Calculated properties

PtS [#131], strained +1.5% in shear between [110] and [001] by LAK => theoretical direct gap E_g,dir 0.913 eV [expt.: unstrained PtS (P42/mmc): optical gap = 0.8 eV (298 K)]
NbCuAl [#129] by HSE06 => near-Fermi-level density of states (DOS, window half-width ≈ 0.2 eV) 0.417 states/eV per atom
W3MoS2Se6 [#156], biaxially strained by -0.75% in the (0001) plane by GFN1-xTB (tight binding) (remark: doubtful: it relaxed to a cell whose proportions differ from the given one's by over 8%) => strain energy E_s 1.306 meV/atom, average in-plane stress (σ_xx + σ_yy)/2 (tensile > 0) -1.535 GPa
TaZr2MoP4 [Pmm2] by PBEsol => near-Fermi-level density of states (DOS, window half-width ≈ 0.2 eV) 0.675 states/eV per atom, isotropic shear modulus μ (Hill approximation) 93.03 GPa, VRH Young's modulus 237.1 GPa, Poisson's ratio (Voigt–Reuss–Hill average) 0.274, isotropic aggregate V_P 6.369 km/s, shear sound speed (polycrystalline) 3.553 km/s
PbSe2 [#140], P = 0.5 GPa by PBEsol => volume per atom 26 Å3/atom
AgNaCu2Se2 [P-3m1] by PBEsol => B_0 53 GPa
Bi2CrAlO6 [#146] by SevenNet-l3i5 (machine-learned potential) => volume per atom 12 Å3/atom
Hf3MoC2Si2 [#156] by PET-OMat-S (machine-learned potential) => isotropic shear modulus μ (Hill approximation) 105.0 GPa, VRH Young's modulus 262.7 GPa, elastic stiffness c11 279.6 GPa, elastic stiffness c12 103.3 GPa, elastic stiffness c13 127.6 GPa, elastic stiffness c33 317.4 GPa